DFT results

compound	symmetry	case	functional	remark	result
HfTiZr2O8	#111	-3% uniaxial strain along [001], other dimensions held	LDA	-	strain energy per atom 13.87 meV/atom; axial stress under uniaxial loading (tensile positive) -14.53 GPa
CrNbSe4	#65	-	GGA-PBE	doubtful: it includes the strain energy of another functional's geometry	heat of formation -0.5 eV atom⁻¹
ScCu2AlO4	#164	-	LDA	-	volume per atom 11 Å3/atom
Na2Ba3Sr3	R3m	-	SevenNet-0 (machine-learned potential)	-	lowest optical phonon frequency at Γ (imaginary shown as negative) 34.13 cm-1
Zr2TaNb2N5	#44	+2% uniaxial strain along [100]	SevenNet-l3i5 (machine-learned potential)	-	volume per atom 12 Å3/atom
Ti3Ta3Ru4Cu2	#164	-2.4% biaxial strain in the (0001) plane	r2SCAN+rVV10	doubtful: the average over energy may be far from the value at the Fermi level itself, and can even change the other way	near-Fermi-level density of states (DOS, window half-width ≈ 0.4 eV) 0.492 states/eV per atom
beta-Mo2N	-	-2% biaxial strain in the (001) plane	r²SCAN	-	relative change in the (001) interplanar spacing 2.301 %
Mn3Ag2Zn5	P4/mmm	-	GGA-PBEsol	-	near-Fermi-level density of states (DOS, window half-width ≈ 0.2 eV) 0.526 states/eV per atom; spin polarization near E_F -37.77 %; highest spin magnetic moment among all atomic sites 2.764 μ_B
Ge2BiSb3S8	#8	-	LDA	doubtful: it relaxed to a cell whose proportions differ from the given one's by over 8%	volume per atom 21 Å3/atom
pyrite-type HAlO2	-	+0.8% uniaxial strain along [001]	r²SCAN	-	computed lowest direct bandgap 6.376 eV
MgCuO2	#166	-	GGA-PBE	-	volume per atom 10 Å3/atom
HfTi3Si4	P21/m	-	GGA-PBEsol	doubtful: it includes the strain energy of another functional's geometry	heat of formation -0.8 eV atom⁻¹
Ge3Si	#160	-	Tersoff (force field)	without LO-TO splitting	highest Γ-point phonon frequency 427 cm-1
PtNiGeSi	#4	-2.25% uniaxial strain along [100]	GGA-PBE	-	distance from nickel to the furthest atom in its first coordination sphere 3.112 Å; strain averaged over the two transverse directions 1.175 %
Ge3C2	#160	-	rev-vdW-DF2	-	volume per atom 15 Å3/atom
MoAs2	Pa-3	-	PET-OMat-S (machine-learned potential)	-	relative energy E_rel (reference: C2/m structure) 621.8 meV/atom
ScSbSeTe2	#8	-	PBE+D3(BJ)	-	computed E_g 0.2 eV
In3GaSe3S	P3m1	at 2 GPa	rVV10	-	lowest optical phonon frequency at Γ (imaginary shown as negative) 23.74 cm-1
FeSb2	#58	-1.5% biaxial strain in the (010) plane	GGA-PBEsol	doubtful	near-Fermi-level density of states (DOS, window half-width ≈ 0.2 eV) 0.390 states/eV per atom
CuGaCl4	#65	-	MS2	doubtful	hole conductivity effective mass (directional harmonic mean) 2.200 m_e
TaNbP2	#174	-	RPBE	-	computed E_g 0.0 eV
half-Heusler TiCoSb	-	-	PBE0	-	computed lowest direct bandgap 3.218 eV
MgMoO3	#63	-	MACE-MPA-0 (machine-learned potential)	doubtful: it relaxed to a cell whose proportions differ from the given one's by over 8%; without LO-TO splitting	highest Γ-point phonon frequency 557 cm-1
CdZn2O3	#8	-	GGA-PBEsol	-	computed E_g 0.2 eV